DFT results

zinc-blende GaAs (F-43m) was studied in DD-RSH-CAM with spin-orbit coupling, where its calculated DD-RSH-CAM E_g(min. direct) − E_g(fundamental) equals 0.00 eV.

half-Heusler ZrPdSn was studied in r2SCAN, where its total magnetic moment per atom equals 0.00 μB per atom.

Within r2SCAN, sodium digermanate (P4/nmm) is found to have a G of 48 GPa and an elastic modulus of 125 GPa.

YRu2As2 (I4/mmm) was studied in r²SCAN+rVV10, where its enthalpy of formation equals -0.80 eV per atom.

Within r2SCAN, TlBa2TeO6 (R-3) is found to have an enthalpy of formation of -1.98 eV per atom.

Within HSE06, Tl2TeS2 (Imm2) is found to have a calculated band-gap energy of 0.08 eV.

Within r²SCAN, averaged at 300 K, sodium aurate (Cmcm) is found to have a direction-averaged hole mass of 2.22 m_e.

K2PtTe (Cmcm) was studied in r²SCAN+rVV10, where its enthalpy of formation equals -0.73 eV per atom.

CaPdN (P4_2/mmc) was studied in anisotropic Eliashberg theory in PBEsol, where its superconducting critical temperature T_c (anisotropic Migdal–Eliashberg) equals 0.0 K.

Ca2HgO2Cl2 (C2/m) was studied in r²SCAN+rVV10, where its total magnetic moment per atom equals 0.00 μB per atom.

Within r2SCAN, Ti2NbO2N3 (Cmc2_1) is found to have a mass per unit volume of 4.59 g cm⁻³, an energy relative to the most stable decomposition products of 8 meV/atom and a cohesive energy of 6.59 eV per atom.

Lu2WO3F6 (P3c1) was studied in r2SCAN (remark: without LO-TO splitting), where its highest phonon wavenumber at q = 0 (without LO–TO splitting) equals 1030 cm-1.